Task: estimate the r²SCAN+rVV10 result for one Ne atom in hydrogenated amorphous silicon (a-Si:H) containing 10% hydrogen (H12Si108 supercell) (bottleneck of one simulation box, all-Si ring of size 16, nearest atom of the unperturbed glass 1.38 Å from the center, minimum guest–host separation r(Ne···H) = 2.00 Å) (remark: not checked against measurements; a learned potential made the glass).
Answer: Ea for permeation (highest transition state on the easiest route through the glass vs. the free gas) 0.93 eV, overall diffusion barrier along the optimal minimum-energy path (MEP) through the glass, referenced to the lowest-energy site 0.98 eV and zero-point energy correction to the permeation barrier 0.03 eV